Simulation summary

Task: estimate the rVV10 result for the neutral point defect Se_W (site 2 of 2) in MoW2TaSe8 (space group Cm, No. 8) (24 atoms per supercell).
Answer: mean density of states in a window of roughly ±0.4 eV centred on E_F 0.263 states/eV per atom

Task: estimate the DFT (LDA) result for calcium magnesium silicide (CaMgSi) (space group P4/nmm, No. 129).
Answer: mean density of states in a window of roughly ±0.4 eV centred on E_F 0.181 states/eV per atom